Computed values

transition-state theory on ωB97M-V//r2SCAN+rVV10 predicts that the reaction O-[C3H9Si]* + Ru(dmpd)2 → O-Ru(dmpd)* + [C3H9Si]dmpd (Ru(dmpd)2 = bis(2,4-dimethylpentadienyl)ruthenium) at a full inhibitor layer of (dimethylamino)trimethylsilane (bound by SiMe3(NMe2) + H* → SiC3H9* + C2H7N; 2.8 per nm²), less one molecule per cell, on amorphous SiO2 with 4.1 OH per nm² (1.45 nm² cell, gas at 10 Pa) (remark: not checked against measurements; from a constrained structure, not a true saddle; one patch of a glass that a learned potential made; the slab has a lower form; with estimated vibrations) has a log10 of the rate constant from the adsorbed state in s⁻¹ at 250 °C of -13.2.

transition-state theory on rev-vdW-DF2//r2SCAN+rVV10 gives the reaction [C6H15O3Si]* + Ru(dmbd)(CO)3 → [C6H15O3Si]Ru(dmbd)(CO)2* + CO (Ru(dmbd)(CO)3 = tricarbonyl(2,3-dimethylbutadiene)ruthenium) at a full inhibitor layer of trimethoxy(propyl)silane (bound by Si(nPr)(OMe)3 → SiC6H15O3* + ½ H2; 1.9 per nm²) on bare Ru(0001) (1.57 nm² cell, gas at 10 Pa) (remark: not checked against measurements; with estimated vibrations) a log10 of the rate constant from the adsorbed state in s⁻¹ at 250 °C of -4.4.

transition-state theory on optB88-vdW//r2SCAN+rVV10 predicts that the reaction butanal → C4H7O* + H* (as an enolate) on hydroxylated monoclinic ZrO2(-111) with 4.5 bridging OH nm⁻² (at a gas pressure of 10 Pa, in a 1.33 nm² simulation cell) (remark: r2SCAN+rVV10 missed its lab check on sticking probabilities; includes a rearrangement of the surface; with estimated vibrations) has a log10 of the rate constant from the adsorbed state in s⁻¹ at 250 °C of 6.9.

transition-state theory on ωB97M-V//r2SCAN+rVV10 gives the reaction Mo(CO)6 → MoC6O6(NH2)* (in which the surface's Si-N bond parts, with what it took from the surface in brackets) at a full inhibitor layer of CF3COOH (bound by CF3COOH + NH2* → C2O2F3* + NH3; 3.4 per nm²) on amorphous Si3N4 surface with 4.3 NH2 nm⁻² and 4.3 NH nm⁻² (at a gas pressure of 10 Pa, in a 1.16 nm² simulation cell) (remark: not checked against measurements; its edge-sharing tetrahedra may be unusually reactive; one patch of a glass that a learned potential made; the slab has a lower form; with estimated vibrations) a log10 of the rate constant from the adsorbed state in s⁻¹ at 250 °C of -11.3.

transition-state theory on optB88-vdW//r2SCAN+rVV10 gives the reaction O-H* + Ru(tmm)(CO)3 → O-Ru(CO)3(tmm·H)* (Ru(tmm)(CO)3 = tricarbonyl(trimethylenemethane)ruthenium) at a full inhibitor layer of 3-hexyne (bound by hexyne + H* → C6H11*; 2.7 per nm²) on OH-terminated a-MoO3 (4.1 OH/nm²) as a model for molybdenum native oxide (at a gas pressure of 10 Pa, in a 1.46 nm² simulation cell) (remark: not checked against measurements; a structure isn't fully relaxed; from a constrained structure, not a true saddle; one patch of a glass that a learned potential made; with estimated vibrations) a log10 of the rate constant from the adsorbed state in s⁻¹ at 250 °C of -6.0.

transition-state theory on rev-vdW-DF2//r2SCAN+rVV10 gives the reaction O-H* + MoCl5 → O-MoCl4* + HCl at a full inhibitor layer of phenol (bound by phenol + OH* → C6H5O* + H2O; 3.6 per nm²), less one molecule per cell, on amorphous Al2O3 with 7.2 OH per nm² (1.11 nm² cell, gas at 10 Pa) (remark: not checked against measurements; one patch of a glass that a learned potential made; the slab has a lower form; with estimated vibrations) a log10 of the rate constant from the adsorbed state in s⁻¹ at 400 °C of 6.3.

transition-state theory on optB88-vdW//r2SCAN+rVV10 gives the reaction Hf(NMe2)4 → C8H23HfN4* + H* (by C-H scission; Hf(NMe2)4 = tetrakis(dimethylamido)hafnium) at a full inhibitor layer of acetic acid (bound by AcOH + OH* → C2H3O2* + H2O; 3.8 per nm²) on native-oxide model for ruthenium consisting of a disordered RuO2 layer on Ru(0001) with 3.8 OH per square nanometre (at a gas pressure of 10 Pa, in a 1.57 nm² simulation cell) (remark: not checked against measurements; its electronic state is in doubt; one patch of a glass that a learned potential made; with estimated vibrations) a log10 of the rate constant from the adsorbed state in s⁻¹ at 250 °C of 0.6.

transition-state theory on optB88-vdW//r2SCAN+rVV10 gives the reaction SiH3(NiPr2) → SiH3* + NiPr2* (SiH3(NiPr2) = (diisopropylamino)silane) at a full inhibitor layer of butanethiol (bound by BuSH → C4H9* + S* + ½ H2; 2.7 per nm²) on clean W(110) surface (at a gas pressure of 10 Pa, in a 1.48 nm² simulation cell) (remark: not checked against measurements; an unconfirmed saddle; the inhibitors move aside, over an unknown barrier; with estimated vibrations) a log10 of the rate constant from the adsorbed state in s⁻¹ at 250 °C of -4.5.

transition-state theory on HSE06-D3(BJ)//r2SCAN+rVV10 predicts that the reaction [C6H5N]H* + Hf(NMe2)4 → [C6H5N]Hf(NMe2)3* + HNMe2 (Hf(NMe2)4 = tetrakis(dimethylamido)hafnium) at a full inhibitor layer of aniline (bound by aniline + OH* → C6H6N* + H2O; 2.7 per nm²) on amorphous TiO2 with 4.1 OH/nm² (at a gas pressure of 10 Pa, in a 1.46 nm² simulation cell) (remark: not checked against measurements; one patch of a glass that a learned potential made; with estimated vibrations) has a log10 of the rate constant from the adsorbed state in s⁻¹ at 250 °C of -4.1.

transition-state theory on HSE06-D3(BJ)//r2SCAN+rVV10 predicts that the reaction Ru(tmm)(CO)3 → Ru(tmm)(CO)2* + CO (Ru(tmm)(CO)3 = tricarbonyl(trimethylenemethane)ruthenium) at a full inhibitor layer of trimethoxy(propyl)silane (bound by Si(nPr)(OMe)3 + H* → SiC5H13O2* + CH4O; 1.6 per nm²), less one molecule per cell, on amorphous Ta2O5 with 4.7 OH per nm² (1.27 nm² cell, gas at 10 Pa) (remark: not checked against measurements; an unconfirmed saddle; one patch of a glass that a learned potential made; the slab has a lower form; with estimated vibrations) has a log10 of the rate constant from the adsorbed state in s⁻¹ at 250 °C of -2.8.

transition-state theory on rev-vdW-DF2//r2SCAN+rVV10 gives the reaction Si(nPr)(OMe)3 → Si(nPr)(OMe)2* + OMe* (Si(nPr)(OMe)3 = trimethoxy(propyl)silane) on model native oxide of Cu: Cu2O(100), bridging OH coverage 5.6 per nm² (at a gas pressure of 10 Pa, in a 1.43 nm² simulation cell) (remark: this method missed its lab check on sticking probabilities; a lower path may exist; with estimated vibrations) a log10 of the rate constant from the adsorbed state in s⁻¹ at 250 °C of -0.5.

transition-state theory on rev-vdW-DF2//r2SCAN+rVV10 gives the reaction [O]* + Mo(CO)6 → [O]Mo(CO)5* + CO at a full inhibitor layer of CF3COOH (bound by CF3COOH → C2OF3* + O* + ½ H2; 3.9 per nm²) on clean Mo(110) surface (at a gas pressure of 10 Pa, in a 1.54 nm² simulation cell) (remark: not checked against measurements; with estimated vibrations) a log10 of the rate constant from the adsorbed state in s⁻¹ at 250 °C of -11.4.

transition-state theory on optB88-vdW//r2SCAN+rVV10 predicts that the reaction HfCp(NMe2)3 → Hf(C5H5)(NMe2)2* + NMe2* (HfCp(NMe2)3 = (cyclopentadienyl)tris(dimethylamido)hafnium) at a full inhibitor layer of butyl(dimethylamino)dimethylsilane (bound by SiMe2(nBu)(NMe2) → SiC8H20N* + ½ H2; 1.3 per nm²), less one molecule per cell, on bare Cu(111) (1.48 nm² cell, gas at 10 Pa) (remark: not checked against measurements; the inhibitors move aside, over an unknown barrier; with estimated vibrations) has a log10 of the rate constant from the adsorbed state in s⁻¹ at 250 °C of -1.4.

transition-state theory on rev-vdW-DF2//r2SCAN+rVV10 gives the reaction MoO2Cl2 → MoO2Cl* + Cl* at a full inhibitor layer of (dimethylamino)trimethylsilane (bound by SiMe3(NMe2) → SiC5H14N* + ½ H2; 2.0 per nm²) on bare Co(0001) (1.47 nm² cell, gas at 10 Pa) (remark: not checked against measurements; from a constrained structure, not a true saddle; with estimated vibrations) a log10 of the rate constant from the adsorbed state in s⁻¹ at 400 °C of 12.7.

transition-state theory on optB88-vdW//r2SCAN+rVV10 predicts that the reaction Hf(NMe2)4 → HfC6H18N3* + C2H6N(H)* (in which the surface's O-H bond parts, with what it took from the surface in brackets; Hf(NMe2)4 = tetrakis(dimethylamido)hafnium) on hydroxylated monoclinic HfO2(-111), with 2.3 terminal OH and 2.3 bridging OH per nm² (1.31 nm² cell, gas at 10 Pa) (remark: r2SCAN+rVV10 missed its lab check on sticking probabilities; with estimated vibrations) has a log10 of the rate constant from the adsorbed state in s⁻¹ at 250 °C of 3.4.

transition-state theory on rev-vdW-DF2//r2SCAN+rVV10 predicts that the reaction B2H6 → B2H5* + H* (opening one of the surface's Si-Si bonds) on H-passivated Si(110) with a single H bonded to every outermost Si atom (at a gas pressure of 10 Pa, in a 1.25 nm² simulation cell) (remark: this method missed its lab check on sticking probabilities; with estimated vibrations) has a log10 of the rate constant from the adsorbed state in s⁻¹ at 250 °C of -12.9.

transition-state theory on HSE06-D3(BJ)//r2SCAN+rVV10 predicts that the reaction AcOH → C2H3O2* + H* (AcOH = acetic acid) on AlN(0001) slab in which three of every four top aluminum atoms carry NH2 and the fourth carries NH3 (at a gas pressure of 10 Pa, in a 1.00 nm² simulation cell) (remark: r2SCAN+rVV10 missed its lab check on sticking probabilities; the polar slab has an unscreened field) has a log10 of the rate constant from the adsorbed state in s⁻¹ at 250 °C of 12.4, a log10 of the reverse rate constant in s⁻¹ at 250 °C of 11.0 and a log10 of the forward rate per site in s⁻¹ at 250 °C, ignoring the reverse reaction of 4.4.

transition-state theory on rev-vdW-DF2//r2SCAN+rVV10 predicts that the reaction MoCl5 → MoCl4* + Cl* at a full inhibitor layer of benzotriazole (bound by benzotriazole → C6H4N3* + ½ H2; 5.0 per nm²), less one molecule per cell, on pristine (100) surface of TiN (at a gas pressure of 10 Pa, in a 1.78 nm² simulation cell) (remark: not checked against measurements; from a constrained structure, not a true saddle; its electronic state is in doubt; the adsorbed precursor is ionized, so this holds only at about one per cell; the rate leaves out the wait in a deeper state, so may be far too fast; the top may be a constrained point on the way into the layer; with estimated vibrations) has a log10 of the rate constant from the adsorbed state in s⁻¹ at 400 °C of -0.7.